(100) CaAg2Sn surface (Pmmn), 12.2 Å film / r2SCAN / electron work function: 4.0 eV